| compound | symmetry | method | remark | K/G | longitudinal wave speed cL [km/s] | vt [km/s] | mean sound velocity vm [km/s] | Debye characteristic temperature [K] | κL,min [W/(m K)] |
|---|---|---|---|---|---|---|---|---|---|
| SrAg3Zn2 | Cmcm | r²SCAN | metallic, and in good metals electrons carry most of the heat | 3.04 | 3.47 | 1.66 | 1.86 | 201 | 0.50 |